{"formula": "monoclinic Al2B4P3N3", "sg": "No. 5", "xc": "DFT-PBEsol", "remark": "doubtful", "near-Fermi-level density of states (DOS, window half-width ≈ 0.4 eV) [states/eV per atom]": 0.182}
{"formula": "monoclinic Ta5NbC6", "sg": "No. 10", "case": "P substituting for C (site 3 of 4), doped with 16.7% phosphorus", "xc": "TPSS", "near-Fermi-level density of states (DOS, window half-width ≈ 0.4 eV) [states/eV per atom]": 0.389}
{"formula": "rhombohedral Hf2Ti3N5", "sg": "No. 166", "case": "C substituting for N (next to 3 Hf and 3 Ti), doped with 20% carbon", "xc": "DFT-PBEsol", "near-Fermi-level density of states (DOS, window half-width ≈ 0.4 eV) [states/eV per atom]": 0.347}
{"formula": "orthorhombic HfTi3C2N2", "sg": "No. 25", "case": "neutral N vacancy (site 1 of 2), 32-atom simulation cell", "xc": "DFT (LDA)", "near-Fermi-level density of states (DOS, window half-width ≈ 0.4 eV) [states/eV per atom]": 0.291}
{"formula": "tetragonal MnFeCo6Pt2Ni6", "sg": "No. 121", "xc": "WC", "near-Fermi-level density of states (DOS, window half-width ≈ 0.4 eV) [states/eV per atom]": 1.275, "electron spin polarization in an energy window around E_F [%]": -31.43, "maximum site-projected spin moment [μB]": 2.645}
{"formula": "L12 PdPt3", "xc": "DFT-r2SCAN", "remark": "doubtful", "near-Fermi-level density of states (DOS, window half-width ≈ 0.4 eV) [states/eV per atom]": 1.441}
{"formula": "CsCl-type RuSi", "sg": "Pm-3m", "case": "neutral Si vacancy, 32-atom cell", "xc": "DFT-PBEsol", "near-Fermi-level density of states (DOS, window half-width ≈ 0.4 eV) [states/eV per atom]": 0.278}
{"formula": "orthorhombic YHf2Zr", "sg": "No. 25", "xc": "DFT-PBE", "near-Fermi-level density of states (DOS, window half-width ≈ 0.4 eV) [states/eV per atom]": 1.005}
{"formula": "orthorhombic Ta2MoSiN2", "sg": "No. 38", "xc": "DFT-PBEsol", "near-Fermi-level density of states (DOS, window half-width ≈ 0.4 eV) [states/eV per atom]": 0.367}
{"formula": "trigonal BaCdSnH2", "sg": "No. 156", "case": "neutral Sn-on-Cd antisite defect, 40-atom simulation cell", "xc": "DFT-PBEsol", "near-Fermi-level density of states (DOS, window half-width ≈ 0.4 eV) [states/eV per atom]": 0.134}
{"formula": "monoclinic Sb2AsS2", "sg": "No. 12", "xc": "PBE+D3(BJ)", "near-Fermi-level density of states (DOS, window half-width ≈ 0.4 eV) [states/eV per atom]": 0.048}
{"formula": "NbWSe2Te2", "sg": "P-6m2", "case": "P substituting for Se, 1 in 8", "xc": "DFT (LDA)", "remark": "doubtful", "near-Fermi-level density of states (DOS, window half-width ≈ 0.4 eV) [states/eV per atom]": 0.570}
{"formula": "monoclinic Ni3Se4", "case": "S substituting for Se (5-fold site), doped with 6.25% sulfur", "xc": "DFT-r2SCAN", "near-Fermi-level density of states (DOS, window half-width ≈ 0.4 eV) [states/eV per atom]": 0.611}
{"formula": "cubic Sr2TiFeO6", "sg": "No. 225", "case": "Ba substituting for Sr, 1/8 substitution", "xc": "rVV10+U", "near-Fermi-level density of states (DOS, window half-width ≈ 0.4 eV) [states/eV per atom]": 0.265, "electron spin polarization in an energy window around E_F [%]": 50.88, "total spin moment m_s of the cell [μB]": 15.92, "maximum site-projected spin moment [μB]": 3.761}
{"formula": "trigonal HfZrTiN3", "sg": "No. 156", "case": "neutral Zr-on-Ti antisite defect, 24-atom simulation cell, +1.5% equibiaxial strain parallel to (0001)", "xc": "DFT-PBEsol", "near-Fermi-level density of states (DOS, window half-width ≈ 0.4 eV) [states/eV per atom]": 0.333}
{"formula": "B19 TiPt", "case": "neutral Pt vacancy, 32-atom simulation cell", "xc": "DFT-r2SCAN", "near-Fermi-level density of states (DOS, window half-width ≈ 0.4 eV) [states/eV per atom]": 0.906}
{"formula": "cubic MnTe2", "sg": "No. 205", "case": "Bi substituting for Te, doped with 12.5% bismuth", "xc": "revPBE", "near-Fermi-level density of states (DOS, window half-width ≈ 0.4 eV) [states/eV per atom]": 0.620, "electron spin polarization in an energy window around E_F [%]": -13.29, "total spin moment m_s of the cell [μB]": 13.46, "maximum site-projected spin moment [μB]": 3.534}
{"formula": "CaLi2", "sg": "I41/amd", "xc": "DFT (LDA)", "near-Fermi-level density of states (DOS, window half-width ≈ 0.4 eV) [states/eV per atom]": 0.782}
{"formula": "orthorhombic FeNiB2", "sg": "No. 38", "case": "Cu substituting for Ni, 1/6 substitution", "xc": "DFT-PBE", "near-Fermi-level density of states (DOS, window half-width ≈ 0.4 eV) [states/eV per atom]": 0.421, "electron spin polarization in an energy window around E_F [%]": -8.61, "total spin moment m_s of the cell [μB]": 7.538, "maximum site-projected spin moment [μB]": 1.278}
{"formula": "orthorhombic Cu2Se", "sg": "No. 63", "case": "As substituting for Se, doped with 12.5% arsenic", "xc": "DFT-r2SCAN", "near-Fermi-level density of states (DOS, window half-width ≈ 0.4 eV) [states/eV per atom]": 0.124}
{"formula": "trigonal CoNiCu", "sg": "No. 156", "xc": "WC", "near-Fermi-level density of states (DOS, window half-width ≈ 0.4 eV) [states/eV per atom]": 1.043, "electron spin polarization in an energy window around E_F [%]": -63.08, "maximum site-projected spin moment [μB]": 1.596}
{"formula": "AuAl", "sg": "P21/m", "xc": "DFT-PBEsol", "near-Fermi-level density of states (DOS, window half-width ≈ 0.4 eV) [states/eV per atom]": 0.260}
{"formula": "cubic SnGe", "sg": "No. 216", "case": "P substituting for Ge, doped with 12.5% phosphorus", "xc": "DFT-PBEsol", "near-Fermi-level density of states (DOS, window half-width ≈ 0.4 eV) [states/eV per atom]": 0.172}
{"formula": "InVP2I2", "sg": "P-6m2", "xc": "r2SCAN+rVV10", "near-Fermi-level density of states (DOS, window half-width ≈ 0.4 eV) [states/eV per atom]": 0.435}
{"formula": "FeB-type HfSi", "case": "neutral Si vacancy, 32-atom simulation cell", "xc": "LAK", "near-Fermi-level density of states (DOS, window half-width ≈ 0.4 eV) [states/eV per atom]": 0.367}
{"formula": "tetragonal Hf2ZrCN2", "sg": "No. 139", "xc": "DFT-PBE", "near-Fermi-level density of states (DOS, window half-width ≈ 0.4 eV) [states/eV per atom]": 0.229}
{"formula": "C15 LaRu2", "sg": "Fd-3m", "xc": "AM05", "near-Fermi-level density of states (DOS, window half-width ≈ 0.4 eV) [states/eV per atom]": 1.469}
{"formula": "trigonal HfTi2N3", "sg": "No. 164", "case": "Se substituting for N (next to 3 Hf and 3 Ti), 1/12 substitution", "xc": "LAK", "near-Fermi-level density of states (DOS, window half-width ≈ 0.4 eV) [states/eV per atom]": 0.415}
{"formula": "TaCu", "sg": "R-3m", "xc": "DFT-PBE", "near-Fermi-level density of states (DOS, window half-width ≈ 0.4 eV) [states/eV per atom]": 0.749}
{"formula": "rhombohedral PdAu", "sg": "No. 166", "case": "neutral O in an interstitial position, biaxial ε_∥ = +0.8% in (0001) ({111} in cubic indices), 32 atoms/cell", "xc": "WC", "near-Fermi-level density of states (DOS, window half-width ≈ 0.4 eV) [states/eV per atom]": 0.609}
{"formula": "BaNbS3", "sg": "P63/mmc", "xc": "DFT (LDA)", "remark": "doubtful", "near-Fermi-level density of states (DOS, window half-width ≈ 0.4 eV) [states/eV per atom]": 0.318}
{"formula": "tetragonal MgRuSn4", "sg": "No. 140", "case": "neutral Ru vacancy, 24-atom simulation cell", "xc": "DFT-r2SCAN", "remark": "doubtful", "near-Fermi-level density of states (DOS, window half-width ≈ 0.4 eV) [states/eV per atom]": 0.319}